| crystal | symmetry | functional | result |
|---|---|---|---|
| strontium calcium sulfide SrCa₅S₆ | C2/m | r2SCAN | rms displacement at 298 K (S, a) 0.088 Å; rms displacement at 298 K (S, b) 0.088 Å; rms displacement at 298 K (S, c) 0.088 Å |
| potassium tetrabromoindate | Pnna | r2SCAN+rVV10 | rms displacement at 298 K (K, a) 0.174 Å; rms displacement at 298 K (K, b) 0.196 Å; rms displacement at 298 K (K, c) 0.205 Å; rms displacement at 298 K (In, a) 0.158 Å; rms displacement at 298 K (In, b) 0.184 Å; rms displacement at 298 K (In, c) 0.177 Å |
| ordered InSb₀.₅As₀.₅ | I4̄2d | r2SCAN+rVV10 | rms displacement at 298 K (In, c) 0.120 Å; rms displacement at 298 K (In, perpendicular to c) 0.120 Å; rms displacement at 298 K (Sb, c) 0.113 Å; rms displacement at 298 K (Sb, perpendicular to c) 0.110 Å; rms displacement at 298 K (As, c) 0.106 Å; rms displacement at 298 K (As, perpendicular to c) 0.109 Å |
| calcium magnesium zinc oxide CaMg₆ZnO₈ | P4/mmm | r2SCAN | rms displacement at 298 K (Ca, c) 0.062 Å; rms displacement at 298 K (Ca, perpendicular to c) 0.055 Å; rms displacement at 298 K (Mg, c) 0.066 Å; rms displacement at 298 K (Mg, perpendicular to c) 0.071 Å; rms displacement at 298 K (Zn, c) 0.077 Å; rms displacement at 298 K (Zn, perpendicular to c) 0.071 Å |
| double perovskite ReInSr₂O₆ | - | r2SCAN | rms displacement at 298 K (Re, a) 0.053 Å; rms displacement at 298 K (Re, b) 0.053 Å; rms displacement at 298 K (Re, c) 0.052 Å; rms displacement at 298 K (O, a) 0.089 Å; rms displacement at 298 K (O, b) 0.094 Å; rms displacement at 298 K (O, c) 0.090 Å |
| bismuth platinum aluminum oxide BiPtAlO₆ | P3̄1c | r2SCAN | rms displacement at 298 K (O, c) 0.079 Å; rms displacement at 298 K (O, perpendicular to c) 0.070 Å |
| sodium strontium rhodium oxide NaSr₃RhO₆ | R3̄c | r2SCAN | rms displacement at 298 K (Na, c) 0.079 Å; rms displacement at 298 K (Na, perpendicular to c) 0.102 Å; rms displacement at 298 K (Sr, c) 0.078 Å; rms displacement at 298 K (Sr, perpendicular to c) 0.078 Å; rms displacement at 298 K (Rh, c) 0.058 Å; rms displacement at 298 K (Rh, perpendicular to c) 0.059 Å |
| strontium indium fluoride Sr₂InF₇ | P2₁/c | r2SCAN | rms displacement at 298 K (F, a) 0.120 Å; rms displacement at 298 K (F, b) 0.108 Å; rms displacement at 298 K (F, c) 0.106 Å |